Calculated properties

| crystal | case | method | remark | vibrational frequency in the harmonic approximation [cm⁻¹] |
|---|---|---|---|---|
| OH-terminated α-cristobalite SiO2(101) with 4.9 single Si-OH groups per nm² | band of the symmetric Si-C stretch of CH3 bonded to Si (mixed with the symmetric Si-O stretch of O bonded to two Si; one mode per cell) at the reacting site before the step O-SiMe3* + InMe3 → O-InMe2* + SiMe4 (earlier: SiMe3(NMe2) binds at O-H and loses NMe2 as HNMe2), computational cell 1.6 nm² in area | GGA-PBEsol | such values missed their lab check in r2SCAN+rVV10; less sure, as it couples to atoms that were held | 586 |